{"formula": "an interstitial O2 molecule in amorphous In-Zn oxide (In:Zn = 1:2)", "case": "mean over sites beside voids", "xc": "HSE06 (relaxed in HSE06)", "remark": "a learned potential made the glass; not checked against measurements, and a related check on crystals missed", "effective correlation energy U [eV]": 0.51}
{"formula": "Al₂SbAs", "sg": "P4̄m2", "case": "C_As, an ordered alloy", "xc": "r2SCAN+rVV10 with HSE06 band edges", "remark": "this method missed its lab check", "most positive stable charge [e]": 0.00, "minimum stable charge q_min [e]": -1}
{"formula": "Mg₃CdTe₄", "sg": "P4̄3m", "case": "vanadium at the Cd position, an ordered alloy, in the growth that favours it most, with chemical potentials relative to the elements of -0.25 eV for V and 0 eV for Cd", "xc": "r2SCAN+rVV10 with HSE06 band edges", "remark": "not checked against measurements", "formation energy at the VBM for charge state +2 [eV]": 0.34, "formation energy at the VBM for charge state +1 [eV]": -0.01, "formation energy at the VBM for charge state 0 [eV]": 1.19, "formation energy at the VBM for charge state -1 [eV]": 4.03, "formation energy for EF in the middle of the band gap [eV]": 1.19}
{"formula": "uncovered (111) face of platinum", "case": "surface Pt atom (bonded to 9 Pt, and to N of the adsorbate; 0.2 Å above the adsorbate-free surface's top heavy atom; one of 2 alike) beside the adsorbed product of the step SiMe3* → SiMe2* + Me* (earlier: SiMe3(NMe2) dissociates at its bond to NMe2), coverage 0.94 per nm²", "xc": "RPBE ΔSCF on r2SCAN+rVV10 geometries", "remark": "its lab check passed, but had no case like this; the program warned about the relaxation's electronic state; the product may have lower forms", "binding energy of the Pt 4f7/2 photoemission line (zero at the Fermi level, calibrated using one measured line) [eV]": 71.28, "platinum 4f7/2 core-electron binding energy shift (ΔCEBE) from the same level in the substrate [eV]": 0.22}
{"formula": "isolated W adatom on Au(111) under 1.5% biaxial compressive strain", "xc": "r2SCAN+rVV10", "remark": "not checked against measurements; the adatom is metastable, as it's lower once it enters or rearranges the surface", "adatom migration barrier for hopping in the most favourable direction [eV]": 0.062, "adatom–surface atom exchange barrier, Eex [eV]": 0.294}
{"formula": "amorphous hydrogenated silicon carbonitride (a-SiCN:H) containing 21 at.% hydrogen (Si₄₆N₃₂C₂₆H₂₈ model)", "case": "reaction Si-C + HCl → Si-Cl + H-C of one molecule with one Si-C bond, lowest found in a search over such bonds", "xc": "PBE0-D3(BJ) on r2SCAN+rVV10 geometries", "remark": "the same calculation in r2SCAN+rVV10 missed its lab check on reaction energies; the glass is a bond-switching model; this glass's gap and easiest reactions may be those of defects; may be too high, as the bonds picked for it gave no value", "reaction energy relative to the gas-phase molecule and the pristine glass (negative = exothermic) [eV]": -1.50}
{"formula": "reaction Sc(acac)3* → Sc(CH3C(O)CHC(CH2)O)(acac)2* + H* on Al/Sc-terminated Al3Sc(111) precovered with 4.9 CH3 per nm²", "case": "2.03 nm² cell, acac: acetylacetonate", "xc": "optB88-vdW//rev-vdW-DF2", "remark": "the same calculation in rev-vdW-DF2 missed its lab check on clean surfaces' barriers; it binds differently on the clean surface", "ETS(covered) − ETS(clean), both relative to the gas phase [eV]": 1.75}
{"formula": "the third transition state in the aqueous cleavage of the Si-Si bond of Si(SiH3)(OH)2-SiH3 (a cluster model of silicon) by water", "case": "6 further explicit waters, in pure water, associative path; at this point: H transfer", "xc": "B3LYP-D4/C-PCM", "internuclear distance of the scissile Si–Si bond to the leaving group [Å]": 4.115, "imaginary-mode frequency νi (magnitude) [cm⁻¹]": 580}
{"formula": "silanol-terminated α-quartz SiO₂(0001) slab (geminal SiOH: 9.7 nm⁻²)", "case": "C atom (in a molecule with no bond to the surface; bonded to 2 O and C) of intact adsorbed acetic acid, coverage 0.70 per nm²", "xc": "HSE06 ΔSCF on r2SCAN+rVV10 geometries", "remark": "its lab check passed, but had no case like this; less sure, as electrons probably drifted into a level that the hole pulls down", "C 1s core-level binding energy (CLBE, from the surface's pre-adsorption vacuum level, aligned to one measured peak) [eV]": 295.87}
{"formula": "loss of one H atom from adsorbed CH₃CH₂I to the Mo(110) surface, leaving CH₂CH₂I* and H*, at an oxygen precoverage of 10.7 atoms per nm²", "case": "1.12 nm² cell", "xc": "r2SCAN+rVV10//rev-vdW-DF2", "remark": "the same calculation in rev-vdW-DF2 missed its lab check on clean surfaces' barriers; the layer has a lower arrangement that the search missed; the barrier may be too high, as the path starts above the reactants' lowest state; the layer rearranges into a higher form than its reference, and a lower one may exist; any barrier to entering the layer is left out; further bonds break past the saddle", "transition-state level on the energy profile, with the gas-phase reactant as zero [eV]": -0.13}
{"formula": "amorphous In-Ga-Zn oxide (In:Ga:Zn = 4:2:3)", "case": "Zn atom (bonded to 3 O; to 4 O without the defect; 1.73 Å from the defect) at an O vacancy with one H 2.2 Å away (charge -1; as H on metal; the missing O was bonded to 2 In and 2 Ga; the metals nearest to the vacant site are In at 1.5 Å, Zn at 1.7 Å, In at 2.3 Å, Ga at 2.8 Å and Ga at 3.7 Å)", "xc": "LAK on r2SCAN geometries", "remark": "such values missed their lab check; a learned potential made the glass; metals trap two of the electrons, and in HSE06 such forms are almost never as stable as charge +1; the sign means little, as η is near 1", "C_Q (e²qQ/h) of ⁶⁷Zn [MHz]": 20.8}
{"formula": "NiSi2", "sg": "Fm-3m", "case": "In migration by the vacancy mechanism, on Si's site, paired with a vacancy of Si", "xc": "PBEsol on r2SCAN geometries", "remark": "the same calculation in r2SCAN missed its lab check; an upper bound", "Ea for diffusion at constant cv [eV]": 1.08}
{"formula": "Si₃N₄ on polar-face Al₀.₂₅Ga₀.₇₅N", "case": "N vacancy (charge +3; 5.3 Å into the amorphous Si3N4 from the interface at the N face (000-1) of Al0.25Ga0.75N; nearest its centre are N at 2.2 Å, Si at 2.4 Å and Si at 2.6 Å) in a stack", "xc": "PBEsol on HSE06 geometries", "remark": "atoms' shifts narrowly missed their lab check; one small model of the interface; includes a wider rearrangement of the stack; atoms move off their sites", "initial-state N 1s core-level shift (CLS) in binding energy due to the defect for a single atom at 2.8 Å from its centre (higher in value of 2 inequivalent sites there) [eV]": 0.83, "defect-induced initial-state N 1s binding-energy shift for one atom 2.9 Å from the defect center (lower-valued of 2 site types at that distance) [eV]": 0.77, "initial-state N 1s core-level shift (CLS) in binding energy due to the defect for a single atom at 2.9 Å from its centre (higher in value of 2 inequivalent sites there) [eV]": 1.08, "change in initial-state Si 2p binding energy caused by the defect at one atom 2.9 Å from its centre [eV]": 0.80, "change in initial-state Si 2p binding energy caused by the defect at one atom 3.1 Å from its centre [eV]": 1.22, "change in initial-state Si 2p binding energy caused by the defect at one atom 3.2 Å from its centre [eV]": 0.75}
{"formula": "Re diffusion along the coincidence interface of Mo(110) with β-Si3N4(0001)", "case": "matched at 15:2 surface cells, rotated by 19.5°, Si3N4 strained by 3.6% and 1.5%", "xc": "r2SCAN", "remark": "this method missed its lab check; an idealized interface", "relative energy of substitutional Re, referenced to the most stable Re state there [eV]": 0.00, "energy of the Re_Mo–V_Mo pair relative to the most stable Re state there [eV]": 0.96, "energy of the Re interstitial/interstitialcy relative to the lowest-energy Re configuration there [eV]": 0.96}
{"formula": "β-Ga2O3", "sg": "C2/m", "case": "K on Ga's site, on the Ga site with 6 O neighbours at a mean 2.00 Å, net spin 1 μB at charge -1 and 0 μB at charge -2", "xc": "r2SCAN", "remark": "one charge is never the lowest (negative U); the host also self-traps holes; such barriers missed their lab check, and real ones can be far lower", "Marcus hole-capture barrier, q = -2 [eV]": 0.00}
{"formula": "baddeleyite-type HfO₂", "case": "nearest-neighbor S_O–Si_Hf pair, charge -1, spin 1/2, on the O site with 4 Hf at a mean 2.20 Å, about C1 symmetry, nucleus: Si with 3 O at 1.66 to 1.70 Å and 1 S at 2.26 Å, part of the defect and with the most spin", "xc": "r2SCAN on HSE06 geometries", "remark": "this charge is never the stable one; the isotropic part lacks core polarization", "isotropic HFCC of ²⁹Si [MHz]": -1235, "anisotropic HF interaction constant b for ²⁹Si (defined by A∥ = a + 2b) [MHz]": -38.0}
{"formula": "amorphous In-Zn-O with In:Zn = 2:1", "case": "In atom (bonded to 5 O at 2.04 to 2.18 Å), defect-free, quenched sample 5", "xc": "LAK on r2SCAN geometries", "remark": "such values missed their lab check, which had only other elements; a learned potential made the glass; the sign means little, as η is near 1", "quadrupole coupling constant C_Q of ¹¹⁵In [MHz]": 182}
{"formula": "CHCN/CoSi₂(110) with mixed Co/Si termination", "xc": "rev-vdW-DF2", "C-N bond length of the adsorbed species [Å]": 1.22}
{"formula": "a C dangling bond (backed by three Si) near the interface of SiO2 on the polar faces of 4H-SiC", "case": "0.8 Å into the 4H-SiC from interface 2, the C face, (000-1), of 4H-SiC against SiO2, total charge +1, reaction: C-H → bare C + H on a nearby anion", "xc": "HISS + transition-state theory with a kT/h prefactor", "remark": "one path at one site in one model; the products have a lower arrangement; the same calculation in HSE06 missed its lab check", "log10 of the reverse-reaction rate per second with zero-point vibrational energy correction, 125 °C": 4.5, "log10 of the reverse-reaction rate per second with zero-point vibrational energy correction, 400 °C": 8.2}
{"formula": "cleavage of the Ti–O bond by aqueous OH⁻ in the TiF₃-OTi(OH)₃ cluster model of TiO₂", "case": "3 further explicit waters, etchant at 1 mol/L, hydrolysis", "xc": "ωB97M-V/SMD//B3LYP-D4", "remark": "this method missed its lab check; includes the metal's uptake of water; the metal may hold too few waters; forms with a further bridge, which can be much lower, were left out", "relative Gibbs energy of the pre-reactive complex (25 °C, separated reactants as zero) [kJ/mol]": -92.6, "Gibbs free energy of the product complex relative to the separated reactants at 25 °C [kJ/mol]": -74.2}
{"formula": "dimerized Si(100) slab (2×1 reconstruction, one terminal H per dimer atom)", "case": "band of the bend of CH bonded to two C (the 5th highest in wavenumber of 7 such; 2 modes per cell) at the reacting site after the step Si-H* + CoCp2 → Si-C5H5* + CoH(C5H5), 1.2 nm² cell", "xc": "r2SCAN+rVV10", "remark": "the product may have lower forms", "intensity-weighted mean harmonic frequency [cm⁻¹]": 931}
{"formula": "antipolar orthorhombic (Pbca) ZrO2", "case": "clamped to the polar phase's (101) plane at -1% biaxial strain, in its own lowest orientation", "xc": "PBEsol", "remark": "not checked against measurements", "relative energy (polar Pca2_1 film = 0) [meV per formula unit]": -14.9}
{"formula": "Si₀.₅Ge₀.₅(100), with OH on each dimer's Si and H on its Ge, on alternate sides of the row", "case": "band of the Mo-Cl stretch of Cl bonded to Mo (mixed with the skeletal bend at Mo bonded to Cl and three O; one mode per cell) at the reacting site after the step O-H* + MoO2Cl2 → O-MoO2Cl* + HCl, 1.2 nm² cell", "xc": "r2SCAN+rVV10", "remark": "one random arrangement of the alloy; the product may have lower forms", "ω_harm [cm⁻¹]": 455, "harmonic wavenumber after deuteration (H → D) [cm⁻¹]": 455}
{"formula": "Ru(0001)-p(2×2)-O (θ = 1/4, hcp sites)", "case": "Cl atom (bonded to W; one of 2 alike) of intact adsorbed WCl5, coverage 0.99 per nm²", "xc": "PBEsol ΔSCF on r2SCAN+rVV10 geometries", "remark": "not checked against measurements", "Cl 2p3/2 binding energy shift relative to Cl bonded to H in gas-phase HCl (work function of the adsorbate-free surface added) [eV]": -4.45}
{"formula": "first intermediate in the aqueous oxidation of the Ge-Si bond of Ge(OH)-Si at a corner of a ten-atom cage cut from silicon and capped with H, as on a (111) face, with Si elsewhere (a cluster model of SiGe) by H2O2", "case": "3 further explicit waters, etchant at 1 mol/L, multistep oxidation; at this point: with the bond whole", "xc": "ωB97M-V/SMD//B3LYP-D4", "bond order (Wiberg) of the Ge–Si linkage to the departing fragment": 0.88, "IAO partial charge of the central Ge [e]": 0.20, "partial charge on the leaving silicon from intrinsic atomic orbital analysis [e]": 0.61}
{"formula": "reactant complex of the gas-phase ligand exchange NiCp(NO) + AlH3 → NiH(NO) + AlH2Cp", "case": "singlet", "xc": "ωB97X-D3(BJ)", "remark": "spin-contaminated", "r_Al–C (bond formed during the reaction) [Å]": 3.04, "Al–C Mayer BO (bond made in the reaction)": 0.17}
{"formula": "Ge4Se3S", "sg": "P-1", "case": "interstitial P, an ordered alloy, in the growth that favours it most, with chemical potentials relative to the elements of -0.09 eV for P", "xc": "r2SCAN+rVV10 with HSE06 band edges", "remark": "a lower state may be missing; not checked against measurements", "formation energy for EF in the middle of the band gap [eV]": 1.11}
{"formula": "ZrN", "sg": "Fm-3m", "case": "dissolved Fe, rich limits set by the pure elements or spontaneous vacancies, ignoring other compounds", "xc": "optB86b-vdW on r2SCAN geometries", "remark": "not checked against measurements", "Zr-rich equilibrium activation enthalpy of interstitial diffusion, with its most stable site as the zero of energy [eV]": 3.92, "N-rich equilibrium activation enthalpy of interstitial diffusion, with its most stable site as the zero of energy [eV]": 5.72}
{"formula": "CdSe", "sg": "P6₃mc", "case": "Cu solute atom at an Cd lattice site near the I2 SF on (0001), charge -1, relative to its site in the bulk on the polar fault's lower-energy side", "xc": "r2SCAN (VASP)", "remark": "not checked against measurements; uncertain by about 0.01 eV from the potential step across the fault", "segregation energy in a cubic-stacked layer 0.4 Å from the fault centre towards the cation face [eV]": 0.003, "segregation energy E_seg (negative if favorable) in locally cubic stacking, 3.1 Å from the fault center on the anion-face side [eV]": 0.030, "E_seg (hexagonal stacking, 4.0 Å from the fault midplane toward the cation face) [eV]": -0.004, "E_seg (hexagonal stacking, 11.1 Å from the fault midplane toward the cation face) [eV]": 0.000}
{"formula": "4H-SiC", "case": "Mo_Si, 4H polytype, charge -1, spin 3/2, on the quasi-cubic site of Si, about Cs symmetry, nucleus: Si with 4 C at 1.85 to 1.91 Å, 3.06 Å from the atom with the most spin, mean of 3 alike", "xc": "DD-PBE0 on HSE06 geometries", "remark": "the isotropic part lacks core polarization", "isotropic HFCC of ²⁹Si [MHz]": -17.5, "anisotropic HF interaction constant b for ²⁹Si (defined by A∥ = a + 2b) [MHz]": -0.91}
{"formula": "reaction of In(CH₃O)₂Cl with CH₃OH to form In(CH₃O)₃ and HCl in the gas phase", "xc": "ωB97X-D3(BJ)", "interatomic distance R(In-O) of the newly created bond in the first product [Å]": 1.97, "MBO of the newly formed In–O bond in product 1": 0.96, "charge on In in the first product from Hirshfeld population analysis [e]": 0.81, "length of the new hydrogen–chlorine bond in the second reaction product [Å]": 1.28, "H–Cl Mayer bond order in the second product (new bond)": 0.99}
{"formula": "SiHI₂ adsorbed on a MnP-type RhSi(011) slab (axes b < a < c), Si-terminated and precovered with 8.2 I per nm²", "case": "1.58 nm² cell", "xc": "rev-vdW-DF2", "remark": "this method missed its lab check on clean surfaces; the layer rearranges into a higher form than its reference, and a lower one may exist", "E_f [HI(g)/SiH₄(g)/H₂(g) reference] [eV]": -0.63}